DFT results

crystal  space group  case  method  remark  result
zinc-blende GaAs  F-43m  B on Ga's site next to interstitial H, charge -1, C3v symmetry, local vibrational mode: the 3rd highest of 4, 2-fold degenerate  r2SCAN  -  change in harmonic wavenumber when the defect's boron-11 atom is replaced by boron-10 23.7 1/cm
layered hexagonal (held flat) BeO with Zn on 41.7% of the cation sites  -  stress-free, one quasi-random Be28Zn20O48 cell  HSE06 on r2SCAN+rVV10 geometries  not checked against measurements  VBO vs. wurtzite phase, anion-site alignment 0.07 eV; LUMO level relative to the wurtzite phase's LUMO, aligned at the anions -0.19 eV